Calculations on a slab model of the tetragonal Hf0.5Zr0.5O2 (110) surface (P42/nmc, free-standing, 6 cation layers) (indexed with a = 3.6 Å, b = 3.6 Å, c = 5.2 Å, alternating Hf/Zr layers, coverage of 2 HF per 26 Å² surface cell on each side) with r²SCAN+rVV10 (remark: not checked against measurements; the bare film is only metastable; it may have no barrier to the lower form; only metastable) yield an integral adsorption energy per HF, starting from the uncovered film (negative for exothermic uptake) of -2.633 eV.